First-principles data

CH3NH adsorbed on Ru(10-11) / RPBE//rev-vdW-DF2 (remark: the same calculation in rev-vdW-DF2 missed its lab check) / formation energy (against CH4(g), NH3(g) and H2(g)) 0.70 eV
Y on the Hf sublattice paired with a missing O atom at the 180° ferroelectric domain wall on (110) in polar orthorhombic (Pca2₁) Hf₀.₅Zr₀.₅O₂, with the tetragonal pattern reversed and the polar layers in register, cations ordered in planes that alternate along c, charge +1, defect at (0, 0, 0) and (0.25, -0.25, -0.25) of the non-polar parent's cell, 3-fold O site, one defect per 74 Å² of wall, wall moving with oxygen crossing the cation plane / LDA on r²SCAN+rVV10 geometries (remark: not checked against measurements; the defect changes its form as the wall passes; a layer can be half reversed, so the wall's places are only nominal; the wall slides freely from some places; depends on the cell's width; uncorrected for its images' field, which can attract the wall) / highest overall climb for the wall to pass the defect (easier direction) 1.072 eV / highest overall climb for the wall to pass the defect (harder direction) 1.304 eV
isolated system of one neutral sulfur atom and one neutral selenium atom, lowest electronic state found, classical scattering, repulsive part of the potential, S projectile on a stationary Se target, lab-frame energy / scalar-relativistic r²SCAN (remark: not checked against measurements) / nuclear stopping cross section (at 141 eV) 211 eV Å² / nuclear stopping cross section (at 422 eV) 368 eV Å² / nuclear stopping cross section (at 1406 eV) 608 eV Å² / nuclear stopping cross section (at 4218 eV) 866 eV Å²
non-crystalline SiO₂ with 4.1 surface OH groups per square nanometer, reaction [C2H2N3]* + HfCl4 → Cl* + [C2H2N3]HfCl3 at a full inhibitor layer of 1,2,4-triazole (bound by triazole + OH* → C2H2N3* + H2O; 3.4 per nm²), in-plane cell area 1.45 nm² / ωB97M-V//r²SCAN+rVV10 (remark: not checked against measurements; one patch of a glass that a learned potential made; the slab has a lower form) / reaction energy (from the separated reactants to the adsorbed products) -0.71 eV / reaction energy (from the separated reactants to the separated products) 0.25 eV
shorted metal-insulator-metal capacitor with NiAl(110) electrodes and a wurtzite AlN(0001) dielectric, ferroelectric: 8 cation layers, single domain, electrodes: CsCl-type NiAl strained to the ferroelectric, interfaces: abrupt / r²SCAN+rVV10 (remark: not checked against measurements; the electrode is strained by up to 6.0%) / out-of-plane electric field in the film (negative if it opposes the polarization) 2.7 MV/cm
uncoated Cu₂O(111) substrate, ordered monolayer of the sulfonic acid C10H5F17O3S (R-SO3H → RSO3* + H*, R = 1H,1H,2H,2H-perfluorodecyl, H* on a surface anion) / BEEF-vdW on rev-vdW-DF2 geometries (remark: not checked against measurements; a non-stoichiometric surface may be more stable; a small difference, which magnifies errors; at one density or more, includes a rearrangement of the surface) / reaction energy per added molecule (on going from 1.61 to 2.15 per nm², negative if favourable) -2.6 eV / reaction energy per added molecule (on going from 2.15 to 3.23 per nm², negative if favourable) -3.6 eV
C at the (114)[11̄0] Σ9 STGB of bcc W, interstitial solute, 1.17×10¹⁴ atoms/cm² / PBEsol with spin–orbit coupling + Landauer transport (remark: the same calculation in r2SCAN missed its lab check on pure metals' clean boundaries; may not be converged) / specific resistance added to the clean boundary's -0.030 fΩ m² / specific resistance 1.57 fΩ m² / mean electron reflection probability 55.9 % / Landauer conductance per area 0.3558 ×10¹⁵ S/m²
product complex of the gas-phase protolysis Pt(MeCp)(CH3)3 + N2H4 → Pt(NH2NH)(CH3)3 + MeCpH, singlet; MeCpH: 1-methylcyclopentadiene / ωB97M-V//ωB97X-D3(BJ) (remark: not checked against measurements) / enthalpy at 298 K relative to the separated reactants 62.1 kJ/mol
a-Si₃N₄ with 4.3 NH₂/nm² and 4.3 NH/nm², reaction [C5H7O2]* + Mo(cht)(CO)3 → [C5H7O2]Mo(cht)(CO)2* + CO (Mo(cht)(CO)3 = tricarbonyl(cycloheptatriene)molybdenum) at a full inhibitor layer of acetylacetone (enol) (bound by Hacac + NH2* → C5H7O2* + NH3; 3.4 per nm²), less one molecule per cell,, 10 Pa gas pressure, 1.16 nm² cell / transition-state theory on ωB97M-V//r²SCAN+rVV10 (remark: not checked against measurements; an unconfirmed saddle; its edge-sharing tetrahedra may be unusually reactive; one patch of a glass that a learned potential made; the slab has a lower form; with estimated vibrations) / Arrhenius activation energy of the reaction from the adsorbed state (250 °C) 1.68 eV / log10 of the rate constant of the reaction from the adsorbed state in s⁻¹ (250 °C) -2.8 / log10 of the reverse rate constant in s⁻¹ (250 °C) 6.2 / log10 of the reaction probability per collision (250 °C) -13.6
a free-standing (111) film of 5 cation layers cut from monoclinic (P21/c) HfO2, with 1 H2O taken up on each face per 49 Å² cell / r²SCAN on r²SCAN+rVV10 geometries (remark: the same calculation in r2SCAN+rVV10 missed its lab check) / surface energy (mean of both faces, relative to the crystal and free H2O at 0 K) 0.9 J/m2 / energy change from the bare film (per H2O taken up, negative if favorable) -1.754 eV
the reaction Al(N(CH3)2)2* → Al(N(CH3)2)* + N(CH3)2* on Al/Ni-terminated NiAl(110) / harmonic transition-state theory on rev-vdW-DF2 (remark: this method missed its lab check on barriers) / log10 of the forward rate constant in s⁻¹ (200 °C) 2.5 / log10 of the forward rate constant in s⁻¹ (300 °C) 4.5 / log10 of the forward rate constant in s⁻¹ (400 °C) 5.9 / log10 of the backward rate constant in s⁻¹ (300 °C, per site at unit coverages) 10.0
reaction Bi(OH)₃(g) → Bi(OH)₂(g) + OH(g) / CCSD(T)//ωB97X-D3(BJ) (remark: not checked against measurements) / bond dissociation energy at 0 K 3.42 eV
Gd substituting for Hf at the 180° domain wall on (100) in ferroelectric orthorhombic (Pca2_1) Hf₀.₅Zr₀.₅O₂, with the tetragonal pattern reversed and the polar layers in register, cations ordered in planes that alternate along c, charge -1, defect at (0, 0, 0) of the non-polar parent's cell, one defect per 51 Å² of wall, wall moving with oxygen crossing the cation plane / LDA on r²SCAN+rVV10 geometries (remark: not checked against measurements; uncorrected for its images' field, which can attract the wall) / barrier for the wall to step through the defect (easier direction) 0.012 eV / barrier for the wall to step through the defect (harder direction) 0.180 eV / highest overall climb for the wall to pass the defect (easier direction) 0.336 eV / highest overall climb for the wall to pass the defect (harder direction) 0.339 eV
process CrO(OH)(g) + e⁻ → Cr(OH)(g) + O⁺(g) + 2e⁻ / B2GP-PLYP-D3(BJ)//ωB97X-D3(BJ) (remark: not checked against measurements) / thermochemical threshold energy at 0 K 19.07 eV
Zr⁺ production from gas-phase ZrH⁺ by loss of atomic hydrogen / ωB97M-V//ωB97X-D3(BJ) (remark: not checked against measurements; an atom's spin-orbit lowering may be too small) / dissociation energy at 0 K 2.64 eV
isolated system of one neutral nitrogen atom and one neutral argon atom, lowest state found, E(AB) − E(A) − E(B) / scalar-relativistic ωB97M-V (remark: not checked against measurements) / interaction energy (0.8 Å apart) 75.14 eV / interaction energy (0.9 Å apart) 43.74 eV / interaction energy (1 Å apart) 25.96 eV / interaction energy (1.1 Å apart) 15.93 eV / interaction energy (1.2 Å apart) 10.27 eV / interaction energy (1.3 Å apart) 7.050 eV
an isolated pair of neutral O and Ne atoms, lowest electronic state found / scalar-relativistic r²SCAN / energy of the next electron configuration found above the lowest (0.2 Å apart) 0.69 eV / energy of the next electron configuration found above the lowest (0.25 Å apart) 0.47 eV / energy of the next electron configuration found above the lowest (0.3 Å apart) 0.54 eV / energy of the next electron configuration found above the lowest (0.35 Å apart) 0.46 eV / energy of the next electron configuration found above the lowest (0.4 Å apart) 0.02 eV / energy of the next electron configuration found above the lowest (0.6 Å apart) 0.07 eV
an extra C atom in amorphous TaN, in one cell, at the highest saddle of the easiest endless path, with nearby atoms N 1.37, Ta 2.04, Ta 2.26, Ta 2.27 Å away, without zero-point energy / DFT-r2SCAN (remark: not checked against measurements; for H in metallic glasses such barriers are mostly above the measured ones; a learned potential made the glass) / activation energy of permeation (per atom, from diamond) 3.59 eV / activation energy of diffusion 3.79 eV
wurtzite zinc monoxide, copper substituting for zinc (CuZn), charge +1, spin 1, about C1 symmetry, nucleus: Zn with 4 O at 1.95 to 2.05 Å, 3.22 Å from the atom with the most spin / DD-PBE0 on HSE06 geometries / quadrupole coupling eQVzz/h of ⁶⁷Zn 15.9 MHz / net spin on the atom (in its Voronoi cell) 0.004 electrons
N–Si bond cleavage in adsorbed SiN, leaving N* and Si*, on RuAl(100) with Al termination / harmonic transition-state theory on optB88-vdW//rev-vdW-DF2 (remark: the same calculation in rev-vdW-DF2 missed its lab check on barriers) / log10 of the forward rate constant in s⁻¹ (200 °C) -0.9 / log10 of the forward rate constant in s⁻¹ (300 °C) 1.5 / log10 of the forward rate constant in s⁻¹ (400 °C) 3.2 / log10 of the backward rate constant in s⁻¹ (300 °C, per site at unit coverages) 3.4
single Mn atom on suspended graphene with one C vacancy and N substituted at all 3 rim sites, at the top of the penetration barrier / r²SCAN+rVV10 / distance from the sheet's mid-plane 0.00 Å / Bader charge of Mn 1.34 e / shortest Mn-N distance 1.75 Å / shortest Mn-C distance 2.31 Å / deformation energy of the sheet 1.94 eV
non-crystalline In–Ga–Zn oxide with [In]:[Ga]:[Zn] = 1:1:2, O atom (bonded to 2 Ga and 1 Zn; 3.52 Å from the defect) at interstitial H (charge +1; as a hydroxyl; nearest metals Zn at 2.2 Å, Zn at 2.5 Å, Zn at 2.5 Å, In at 2.7 Å and Zn at 3.1 Å) / LAK on r²SCAN geometries (remark: such values missed their lab check; a learned potential made the glass) / quadrupole coupling C_Q of ¹⁷O 4.34 MHz
clean (010) surface of orthorhombic NiSi (Pnma, b < a and b < c), reaction [C5H14NSi]* + HfCl4 → Cl* + [C5H14NSi]HfCl3* at a full inhibitor layer of (dimethylamino)trimethylsilane (bound by SiMe3(NMe2) → SiC5H14N* + ½ H2; 0.9 per nm²), 10 Pa gas pressure, 1.13 nm² cell / transition-state theory on rev-vdW-DF2//r²SCAN+rVV10 (remark: not checked against measurements; the product can fall back, so it assumes a further step that takes 1 s; the slab has a lower form; with estimated vibrations) / log10 of the net rate per site in s⁻¹, ignoring competing reactions (150 °C) -20.3 / log10 of the net rate per site in s⁻¹, ignoring competing reactions (250 °C) -17.4 / log10 of the net rate per site in s⁻¹, ignoring competing reactions (350 °C) -16.6
isolated system of one neutral silicon atom and one neutral silver atom, vs. Ecm, classical scattering on the repulsive part of V(r), lowest state found / scalar-relativistic r²SCAN (remark: not checked against measurements) / momentum-transfer cross section (at 100 eV) 3.65 Å² / momentum-transfer cross section (at 300 eV) 2.29 Å² / momentum-transfer cross section (at 1000 eV) 1.17 Å² / momentum-transfer cross section (at 3000 eV) 0.560 Å²